Compound, Symmetry, Case, Method, Remark, Result, experiment
Cs2GeI6Pb, #123, at 1.5 GPa, AM05, -, directional harmonic mean hole mass ⟨1/mh*⟩⁻¹ 0.071 m_e, -
Mg2O3Zn, #139, -1.6% isotropic strain within the (001) plane, DFT (PBEsol), -, directional harmonic mean hole mass ⟨1/mh*⟩⁻¹ 0.798 m_e; total energy per atom referenced to zero strain 5.054 meV/atom; ⟨σ∥⟩ (tension positive) -5.473 GPa, -
Pb5S4Se, #119, -, DFT (PBEsol), doubtful, directional harmonic mean hole mass ⟨1/mh*⟩⁻¹ 0.593 m_e, -
LiBiO3 (lithium bismuthate), #167, -, DFT (PBE), doubtful, directional harmonic mean hole mass ⟨1/mh*⟩⁻¹ 2.789 m_e, -
AlGaInO6Sc, #146, "+3% uniaxial deformation along [0001], cell otherwise fixed", DFT (PBE), doubtful, directional harmonic mean hole mass ⟨1/mh*⟩⁻¹ 1.950 m_e, -
enargite-type copper(I) tetrathiophosphate, -, -, DFT (r2SCAN), doubtful, directional harmonic mean hole mass ⟨1/mh*⟩⁻¹ 0.745 m_e, -
Si3Ge3N8, R3, +3% uniaxial strain along [0001], DFT (PBEsol), doubtful, directional harmonic mean hole mass ⟨1/mh*⟩⁻¹ 1.286 m_e, -
HfSnO4, R-3m, -, DFT (PBEsol), -, directional harmonic mean hole mass ⟨1/mh*⟩⁻¹ 1.106 m_e, -
Cd3Zn3S5Te, P3m1, -, GLLB-SC, -, directional harmonic mean hole mass ⟨1/mh*⟩⁻¹ 0.312 m_e, -
N4O3Sc2Si3, #113, -, DFT (PBE), -, directional harmonic mean hole mass ⟨1/mh*⟩⁻¹ 1.897 m_e, -
HfO8Ti3, #8, "(001)-plane biaxial strain: +3.6%, cell clamped out of plane", DFT (PBE), -, directional harmonic mean hole mass ⟨1/mh*⟩⁻¹ 1.543 m_e, -
As2GeOSi, #4, -, DFT (PBEsol), -, directional harmonic mean hole mass ⟨1/mh*⟩⁻¹ 0.466 m_e, -
4H-elemental silicon, #194, +1% isotropic strain within the (11-20) plane, DFT (PBEsol), -, directional harmonic mean hole mass ⟨1/mh*⟩⁻¹ 0.276 m_e; total energy per atom referenced to zero strain 2.560 meV/atom; ⟨σ∥⟩ (tension positive) 2.036 GPa, unstrained Si (phase not stated): hole mass 0.16 m_e (smallest effective mass)
InGa3Se2S2, P3m1, -, PBE+D3(BJ), -, directional harmonic mean hole mass ⟨1/mh*⟩⁻¹ 0.277 m_e, -
HfGeTiSiO8, I-4m2, at 10 GPa, revTPSS, -, directional harmonic mean hole mass ⟨1/mh*⟩⁻¹ 7.266 m_e, -
CdLa2S4, #227, -, DFT (PBE), doubtful, directional harmonic mean hole mass ⟨1/mh*⟩⁻¹ 0.823 m_e, -
BaClF, #129, "(100)-plane biaxial strain: -1.5%, cell clamped out of plane", DFT (PBEsol), -, directional harmonic mean hole mass ⟨1/mh*⟩⁻¹ 1.313 m_e; ⟨σ∥⟩ (tension positive) -1.826 GPa, -
BiClCuSb, #156, at 2 GPa, GLLB-SC, doubtful, directional harmonic mean hole mass ⟨1/mh*⟩⁻¹ 0.192 m_e, -
Cd2Cl6Zn, #164, -, DFT (PBE), doubtful, directional harmonic mean hole mass ⟨1/mh*⟩⁻¹ 1.725 m_e, -
HfO5Sc2, #36, "-3.6% uniaxial deformation along [100], cell otherwise fixed", DFT (PBEsol), doubtful, directional harmonic mean hole mass ⟨1/mh*⟩⁻¹ 1.181 m_e, -
Ge3Si7, #8, -1.6% [010] uniaxial strain, DFT (PBE), doubtful: the gap is so narrow that the bands may be inverted, directional harmonic mean hole mass ⟨1/mh*⟩⁻¹ 0.177 m_e, -
Zn2GaAl3O8, R-3m, -, BLYP, doubtful, directional harmonic mean hole mass ⟨1/mh*⟩⁻¹ 1.401 m_e, -
BN (boron nitride), #42, -, GFN1-xTB (tight binding), doubtful, directional harmonic mean hole mass ⟨1/mh*⟩⁻¹ 1.358 m_e, -
MoSe2Te2W, #187, -, DFT (PBE), -, directional harmonic mean hole mass ⟨1/mh*⟩⁻¹ 0.770 m_e, -
B2 potassium bromide, -, -, WC, -, directional harmonic mean hole mass ⟨1/mh*⟩⁻¹ 1.023 m_e, -
BaClPSn, #160, -, DFT (PBE), -, directional harmonic mean hole mass ⟨1/mh*⟩⁻¹ 0.862 m_e, -
BaHfO6SrTi, #129, "(001)-plane biaxial strain: -2.25%, cell clamped out of plane", DFT (PBEsol), doubtful, directional harmonic mean hole mass ⟨1/mh*⟩⁻¹ 1.236 m_e, -
NbO10Ta2V, #6, -0.8% isotropic strain within the (001) plane, DFT (r2SCAN), -, directional harmonic mean hole mass ⟨1/mh*⟩⁻¹ 2.582 m_e; total energy per atom referenced to zero strain 1.608 meV/atom; ⟨σ∥⟩ (tension positive) -2.229 GPa, -
As3Ga2In2Sb, #6, -, mBJ, doubtful, directional harmonic mean hole mass ⟨1/mh*⟩⁻¹ 0.367 m_e, -
S7SeZr4, #6, -, DFT (PBE), -, directional harmonic mean hole mass ⟨1/mh*⟩⁻¹ 0.334 m_e, -
Ga3InO6, #146, "(0001)-plane biaxial strain: +2.4%, cell clamped out of plane", DFT (PBEsol), -, directional harmonic mean hole mass ⟨1/mh*⟩⁻¹ 1.633 m_e; total energy per atom referenced to zero strain 17.55 meV/atom; ⟨σ∥⟩ (tension positive) 11.05 GPa, -
cubic CsGeBr3, Pm-3m, -, LAK, -, directional harmonic mean hole mass ⟨1/mh*⟩⁻¹ 0.087 m_e, -